HISS gives calcium iridate [P6322] (biaxially strained by +1.5% in the (0001) plane) a N(E) within ~0.2 eV of EF of 0.381 states/eV per atom and a mean in-plane stress σ∥ (positive = tensile) of 3.078 GPa.
r2SCAN predicts that HgIn4P4S [R3m] has a length of lattice vector a of 4.176 Å, a unit-cell parameter c of 51.28 Å, a density of 5.248 g/cm3 and an average nearest-neighbor distance of 2.523 Å.